Calculated properties

With DFT (r2SCAN), we obtain for Al2CS in I-42d a calculated smallest direct gap of 2.074 eV.
With hybrid DFT (HSE06), we obtain for the F6Fr2InNa (110) surface in Fm-3m (6.4 Å thin film) a calculated smallest direct gap of 6.798 eV.
With hybrid DFT (HSE06), we obtain for the (100) surface of Ca2ZrO4 in Pbam (8.5 Å film) a calculated smallest direct gap of 3.592 eV.
With DFT (r2SCAN), we obtain for Rb2CdCl2Br2 in I4/mmm a calculated smallest direct gap of 3.588 eV.
With HISS, we obtain for CdGeK2Se4 in I-42m a calculated smallest direct gap of 3.322 eV.
Calculations on the Al2Ga2N3P (11-20) surface in R3m (8.2 Å thin film) with BEEF-vdW yield a calculated smallest direct gap of 0.743 eV.
Calculations on the CMgN2 (110) surface in I-42d (6.3 Å thin film) with hybrid DFT (HSE06) yield a calculated smallest direct gap of 5.668 eV.
Calculations on the Al2In3P4Sb (11-20) surface in R3m (6.2 Å thin film) with DFT (PBEsol) yield a calculated smallest direct gap of 0.313 eV.
Calculations on a sheet of UB2O6 in C2/c (2 layers) with HSE06+D3(BJ) yield a calculated smallest direct gap of 4.867 eV and a hole mass (harmonic mean over directions) of 5.761 m_e.
With vdW-DF2, we obtain for a sheet of SnPtSSe3 in Cm (1 layer) a calculated smallest direct gap of 1.044 eV.
Calculations on the CoO4V (001) surface in C2/m (11.8 Å thin film) with HISS yield a calculated smallest direct gap of 3.402 eV.
With HSE03, we obtain for the Pd3Rb2S4 (010) surface in Fddd (5.4 Å thin film) a calculated smallest direct gap of 0.524 eV.
With hybrid DFT (HSE06), we obtain for the AsBiCa2Cd (010) surface in Cmc2_1 (8.1 Å thin film) a calculated smallest direct gap of 1.057 eV.
With r²SCAN+D3(BJ), we obtain for a freestanding sheet of Mo3S2Se8W2 in Cm (2L) a calculated smallest direct gap of 1.557 eV.
With DFT (r2SCAN), we obtain for Pb3SnSe2Te2 in Cm a calculated smallest direct gap of 0.769 eV.
Calculations on the Hf2O6Ti (001) surface in P4_2/mnm (9.4 Å thin film) with GW (G0W0 from r²SCAN) yield a calculated smallest direct gap of 5.304 eV.
With DFT (PBEsol), we obtain for the AgCl (110) surface in P4_2/mnm (22.5 Å thin film) (remark: doubtful: the cells may differ in a second way, such as a distortion that only some of them made, so their differences needn't come from the stated change) a calculated smallest direct gap of 1.097 eV. Experiment gives bulk AgCl (Fm-3m) a smallest direct gap of 5.15 eV.
With hybrid DFT (HSE06), we obtain for the Ag2SiTe3 (010) surface in Imm2 (6.5 Å thin film) a calculated smallest direct gap of 0.306 eV.
Calculations on the AsCdSbSn (11-20) surface in R3m (4.4 Å thin film) with DFT (r2SCAN) yield a calculated smallest direct gap of 1.190 eV.
Calculations on the (001) surface of KNaZnSe2 in C2/c (5.4 Å film) with DFT-LDA yield a calculated smallest direct gap of 1.974 eV.
Calculations on a sheet of AsSeCl in P3m1 (1 layer) with DFT-LDA yield a calculated smallest direct gap of 1.998 eV.
Calculations on the ordered InSe0.5S0.5 (110) surface in Pmn2_1 (3.8 Å thin film) with DFT (PBEsol) yield a calculated smallest direct gap of 1.370 eV.
With hybrid DFT (HSE06), we obtain for pyroxene-type BiGaO3 a calculated smallest direct gap of 3.176 eV.
Calculations on the AgCs3F4 (100) surface in Immm (6.0 Å thin film) with hybrid DFT (HSE06) yield a calculated smallest direct gap of 2.683 eV.